At the r²SCAN-D4//ωB97X-D3(BJ) level, gas-phase TiCl homolysis to Ti and Cl (remark: not checked against measurements; a ground state's spin is unsure) shows a bond dissociation energy at 0 K of 5.15 eV.
According to CCSD(T)//ωB97X-D3(BJ), the gas-phase dissociation SeS2 → SeS + S (remark: not checked against measurements) has a bond dissociation energy at 0 K of 2.32 eV.
At the CCSD(T)//ωB97X-D3(BJ) level, the gas-phase bond fission of NbFCl2 yielding NbCl2 + F (remark: not checked against measurements) shows a bond dissociation energy at 0 K of 5.81 eV.
At the ωB97M-V//ωB97X-D3(BJ) level, the gas-phase bond fission of SeOF4 yielding SeF4 + O (remark: not checked against measurements) shows a bond dissociation energy at 0 K of 1.74 eV.
According to ωB97M-V//ωB97X-D3(BJ), the gas-phase dissociation GeMeCl → GeCl + CH3 (remark: not checked against measurements) has a bond dissociation energy at 0 K of 2.71 eV.
According to B2GP-PLYP-D3(BJ)//ωB97X-D3(BJ), the gas-phase bond fission of WO2H yielding WO2 + H (remark: not checked against measurements) has a bond dissociation energy at 0 K of 3.28 eV.
According to r²SCAN-D4//ωB97X-D3(BJ), the gas-phase dissociation Cu(nacnac)(CO) → Cu(CO) + nacnac (nacnac: N,N'-dimethyl-2,4-pentanediiminato) (remark: not checked against measurements) has a bond dissociation energy at 0 K of 4.58 eV.
According to r²SCAN-D4//ωB97X-D3(BJ), the gas-phase dissociation Al(iPr)Cl2 → Al(iPr)Cl + Cl (remark: not checked against measurements) has a bond dissociation energy at 0 K of 4.98 eV.
According to ωB97M-V//ωB97X-D3(BJ), the gas-phase dissociation MoCpF2 → MoCpF + F (remark: not checked against measurements; a ground state's spin is unsure) has a bond dissociation energy at 0 K of 4.81 eV.
At the ωB97M-V//ωB97X-D3(BJ) level, the gas-phase bond fission of GeO(OH)2 yielding Ge(OH)2 + O (remark: not checked against measurements) shows a bond dissociation energy at 0 K of 3.33 eV.
According to CCSD(T)//ωB97X-D3(BJ), the gas-phase bond fission of BOCl2 yielding BOCl + Cl (remark: not checked against measurements) has a bond dissociation energy at 0 K of 0.96 eV.
According to B2GP-PLYP-D3(BJ)//ωB97X-D3(BJ), the gas-phase dissociation ReO3(OMe) → ReO3 + OCH3 (remark: not checked against measurements) has a bond dissociation energy at 0 K of 4.39 eV.